First-principles data

formula  system  method  remark  energy of the transition state less that on the clean surface, both relative to the gas [eV]
reaction Rh(acac)(cod)* → Rh(cyclo[CH2CH2CHCHCH2CHCHCH])(acac)* + H* on Rh(111) precovered with 10.2 Si per nm²  1.57 nm² cell, acac: acetylacetonate, cod: 1,5-cyclooctadiene  RPBE//rev-vdW-DF2  the barrier may be far too high, as the path may not begin at the reactant's lowest pose; the surface itself rearranges; only an estimate, as no saddle converged; it binds differently on the clean surface  -1.41